Task: estimate the DFT (PBEsol) result for MgTaRuCu [P4222, tetragonal].
Answer: calculated energy band gap 0.00 eV

Q: What does PBEsol+DMFT give for VTe2 [P63mc, hexagonal] (at 0.5 GPa)?
A: The maximum PM-phase persistent d-shell moment is 0.897 μ_B, the highest instantaneous on-site magnetic moment of the d electrons is 2.105 μ_B and the QP mass enhancement is 1.844.

Q: What does DFT (r2SCAN) give for MgLa2Cu3Al4 [P-4m2]?
A: The elastic tensor component C44 is 52.36 GPa, the Poisson's ratio (Hill) is 0.289, the longitudinal wave velocity of the polycrystalline aggregate is 5.079 km/s, the transverse wave speed c_T in a polycrystalline solid is 2.767 km/s and the elastic-constant Debye temperature T_D is 339.2 K.

Task: estimate the optB88-vdW result for GeIn4STe6 [P-3m1, trigonal].
Answer: DOS near E_F (about ±0.4 eV) 0.353 states/eV per atom

Q: What does DFT (r2SCAN) give for Zr2Al3 [Fdd2] (-1% biaxial strain in the (001) plane)?
A: The calculated energy band gap is 0.00 eV.

Q: What does DFT (r2SCAN) give for BaNiBiO6 [P312, trigonal]?
A: The V/N is 15.4 Å^3/atom.

Q: What does SevenNet-0 (machine-learned potential) give for Ca2Ag2ZrSe4S [Cm, monoclinic]?
A: The V/N is 23.9 Å^3/atom.

Task: estimate the PBEsol+SOC result for MnWP2 [P63/mmc, hexagonal].
Answer: DOS near E_F (about ±0.2 eV) 0.497 states/eV per atom, highest spin magnetic moment among all atomic sites 1.609 μ_B and maximum absolute local orbital moment 0.014 μ_B

Q: What does DFT (r2SCAN) give for GeMnSe4 [C2/m]?
A: The calculated energy band gap is 0.00 eV.

Task: estimate the rev-vdW-DF2 result for HfZr2S5Te [P1] (P1 order with 56% unlike pairs).
Answer: V/N 24.1 Å^3/atom

Task: estimate the PET-OMat-S (machine-learned potential) result for Sb4S3 [R-3m, rhombohedral] (remark: doubtful: it includes the strain energy of another functional's geometry).
Answer: formation energy per atom -0.11 eV per atom

Task: estimate the DFT (r2SCAN) result for CuAg5 [Cmmm, orthorhombic] (+3% biaxial strain in the (001) plane).
Answer: calculated energy band gap 0.00 eV

Task: estimate the PET-MAD-S 1.6 (machine-learned potential) result for SnGeSc4S8 [R3m, rhombohedral].
Answer: B_0 62 GPa

Q: What does DFT (r2SCAN) give for Zr5NiZn4 [P4/mmm, tetragonal] (+0.8% biaxial strain in the (001) plane)?
A: The calculated energy band gap is 0.00 eV.

Q: What does hybrid DFT (HSE06) give for AcRuCoO6 [P312, trigonal]?
A: The calculated energy band gap is 0.00 eV.

Q: What does DFT (r2SCAN) give for Au2GeSe3 [Cc, monoclinic] (remark: doubtful: it includes the strain energy of another functional's geometry)?
A: The formation energy per atom is -0.12 eV per atom.

Q: What does DFT (PBEsol) give for SrMg2Te3 [P-3m1]?
A: The extinction coefficient at 193 nm is 2.329.

Q: What does PET-OMat-S (machine-learned potential) give for WRh2Al [P4/mmm, tetragonal] (-2% biaxial strain in the (100) plane)?
A: The V/N is 13.8 Å^3/atom.

Q: What does hybrid DFT (HSE06) give for MoSn2S2Se4 [C2/m, monoclinic] (remark: doubtful: it includes the strain energy of another functional's geometry)?
A: The formation energy per atom is -0.37 eV per atom.

Q: What does DFT-LDA give for NiCoPd3Al [P-6m2, hexagonal] (on the lattice of NiAuPd3Al)?
A: The magnetization M is 0.41 μB/atom.

Q: What does DFT (PBEsol) give for C16H30Si2 [P-1, triclinic]?
A: The calculated smallest direct gap is 3.726 eV.

Task: estimate the r2SCAN+rVV10 result for PdP2F12 [P-1, triclinic] (on the lattice of PdAs2F12).
Answer: average nearest-neighbour interatomic distance 1.653 Å and mean bond length between the P site and its 6 nearest neighbours 1.640 Å

Task: estimate the DFT (r2SCAN) result for CuInSnSe4 [Imma, orthorhombic].
Answer: formation energy per atom -0.49 eV per atom

Q: What does DFT (PBEsol) give for Pd5Ga [Pmmn]?
A: The DOS near E_F (about ±0.4 eV) is 0.914 states/eV per atom, the Voigt–Reuss–Hill shear modulus is 38.38 GPa, the Young's modulus (Voigt–Reuss–Hill average) is 108.1 GPa, the Poisson's ratio (Hill) is 0.408, the longitudinal wave velocity of the polycrystalline aggregate is 4.619 km/s and the transverse wave speed c_T in a polycrystalline solid is 1.822 km/s.